Computed values

[G0W0@ωB97X-D3(BJ)//ωB97X-D3(BJ)] gaseous hfac, name: the neutral radical of the hexafluoroacetylacetonato ligand (remark: not checked against measurements): binding energy of occupied level 19 (counted from the highest, with levels of like energy grouped) = 21.6 eV, binding energy of occupied level 20 (counted from the highest, with levels of like energy grouped) = 22.6 eV, binding energy of occupied level 21 (counted from the highest, with levels of like energy grouped) = 24.5 eV, binding energy of occupied level 22 (counted from the highest, with levels of like energy grouped) = 25.3 eV, binding energy of occupied level 23 (counted from the highest, with levels of like energy grouped) = 26.3 eV, binding energy of occupied level 24 (counted from the highest, with levels of like energy grouped) = 26.9 eV
[G0W0@ωB97X-D3(BJ)//ωB97X-D3(BJ)] gaseous Ru(EtCp)Me, name: (ethylcyclopentadienyl)(methyl)ruthenium (remark: not checked against measurements): binding energy of occupied level 19 (counted from the highest, with levels of like energy grouped) = 24.6 eV, binding energy of occupied level 20 (counted from the highest, with levels of like energy grouped) = 27.0 eV
[G0W0@ωB97X-D3(BJ)//ωB97X-D3(BJ)] gaseous WHEt5, name: pentaethylhydridotungsten (remark: not checked against measurements): binding energy of occupied level 19 (counted from the highest, with levels of like energy grouped) = 23.5 eV, binding energy of occupied level 20 (counted from the highest, with levels of like energy grouped) = 24.2 eV
[G0W0@ωB97X-D3(BJ)//ωB97X-D3(BJ)] gaseous W(vinyl)Cl5, name: pentachloro(vinyl)tungsten (remark: not checked against measurements): binding energy of occupied level 19 (counted from the highest, with levels of like energy grouped) = 24.9 eV, binding energy of occupied level 20 (counted from the highest, with levels of like energy grouped) = 25.2 eV, binding energy of occupied level 21 (counted from the highest, with levels of like energy grouped) = 25.8 eV
[G0W0@ωB97X-D3(BJ)//ωB97X-D3(BJ)] gaseous SiH(NMe2)2, name: bis(dimethylamido)hydridosilicon (remark: not checked against measurements): binding energy of occupied level 19 (counted from the highest, with levels of like energy grouped) = 22.9 eV, binding energy of occupied level 20 (counted from the highest, with levels of like energy grouped) = 27.6 eV, binding energy of occupied level 21 (counted from the highest, with levels of like energy grouped) = 28.0 eV
[G0W0@ωB97X-D3(BJ)//ωB97X-D3(BJ)] gaseous MoCl3(NMe2), name: trichloro(dimethylamido)molybdenum (remark: not checked against measurements): binding energy of occupied level 19 (counted from the highest, with levels of like energy grouped) = 17.0 eV, binding energy of occupied level 20 (counted from the highest, with levels of like energy grouped) = 21.2 eV, binding energy of occupied level 21 (counted from the highest, with levels of like energy grouped) = 24.1 eV, binding energy of occupied level 22 (counted from the highest, with levels of like energy grouped) = 24.3 eV, binding energy of occupied level 23 (counted from the highest, with levels of like energy grouped) = 28.6 eV
[G0W0@ωB97X-D3(BJ)//ωB97X-D3(BJ)] gaseous CoClBr2, name: dibromochlorocobalt (remark: not checked against measurements): binding energy of occupied level 19 (counted from the highest, with levels of like energy grouped) = 15.4 eV, binding energy of occupied level 20 (counted from the highest, with levels of like energy grouped) = 16.0 eV, binding energy of occupied level 21 (counted from the highest, with levels of like energy grouped) = 16.3 eV, binding energy of occupied level 22 (counted from the highest, with levels of like energy grouped) = 24.1 eV, binding energy of occupied level 23 (counted from the highest, with levels of like energy grouped) = 24.6 eV, binding energy of occupied level 24 (counted from the highest, with levels of like energy grouped) = 25.2 eV
[G0W0@ωB97X-D3(BJ)//ωB97X-D3(BJ)] gaseous ZrCl4(thf), name: tetrachloro(tetrahydrofuran)zirconium (remark: not checked against measurements): binding energy of occupied level 19 (counted from the highest, with levels of like energy grouped) = 20.9 eV, binding energy of occupied level 20 (counted from the highest, with levels of like energy grouped) = 23.9 eV, binding energy of occupied level 21 (counted from the highest, with levels of like energy grouped) = 24.2 eV, binding energy of occupied level 22 (counted from the highest, with levels of like energy grouped) = 24.3 eV, binding energy of occupied level 23 (counted from the highest, with levels of like energy grouped) = 24.8 eV, binding energy of occupied level 24 (counted from the highest, with levels of like energy grouped) = 26.1 eV